Computed values

| compound | space group | system | method | result | lab value |
|---|---|---|---|---|---|
| NbPt3S4Se4 | P3m1 | under an applied pressure of 1 GPa | rMS-RPBEl | density of electronic states g(E) within roughly 0.4 eV on either side of the Fermi level 0.273 states/eV per atom | - |
| Eu2H3Cl | P-3m1 | +0.8% (0001) biaxial strain | PET-OMat-S (machine-learned potential) | mean atomic volume 16 A^3/atom | - |
| ordered Sc0.25Ga0.5In0.25N | Pmm2 | - | DFT-PBEsol | formation energy per atom -0.7 eV/atom | - |
| ordered Cs1.5Rb0.5Se | P-4m2 | - | SCAN+rVV10 | effective mass of electrons 0.33 m_0 | - |
| Sc4CoNi3Ga8 | Cm | - | DFT-r2SCAN | formation energy per atom -0.7 eV/atom | - |
| carbon dioxide (CO2) | R-3m | - | DFT (LDA) | hole effective mass (harmonic mean over directions) 2.378 m_0; Hill shear modulus 7.23 GPa; Hill Young's modulus EH 18.72 GPa; elastic stiffness coefficient c11 27.46 GPa; elastic stiffness coefficient c12 14.76 GPa | CO2 (solid, Pa-3): Young's modulus 13.12 GPa (80 K) |
| C6H2Ga2Cl2O4 | P-1 | -0.8% uniaxial strain along [100] | HSE06+D3 | computed minimum vertical band gap 2.731 eV; total energy per atom referenced to zero strain 0.216 meV atom⁻¹; σ (uniaxial, tension positive) -0.084 GPa | - |
| SnBrI | Pnma | - | DD-PBE0 | computed minimum vertical band gap 3.201 eV | - |